Calculated properties

[transition-state theory on optB88-vdW//r2SCAN+rVV10 (no better than guessing on published processes)] bare Mo(110) versus amorphous TiO2 with 4.1 OH per nm², initial uptake of MoCl5 after the inhibitor pyridine (100 Pa; a full layer wherever it stays), precursor at 10 Pa (remark: r2SCAN+rVV10 missed its lab check on sticking probabilities; first steps on ideal surfaces, not a film's selectivity; one patch of a glass that a learned potential made; the limits are for a further step that takes 1 s or no time; this approach missed its lab check on selectivity; uptake on Mo(110) may be too high): minimum log10 ratio of the uptake rate on Mo(110) to that on TiO2 at 400 °C = -6.5, minimum log10 ratio of the uptake rate on Mo(110) to that on TiO2 at 550 °C = -7.9, upper bound of log_10(r_Mo(110)/r_TiO2), r = uptake rate, at 400 °C = 0.2, upper bound of log_10(r_Mo(110)/r_TiO2), r = uptake rate, at 550 °C = 0.8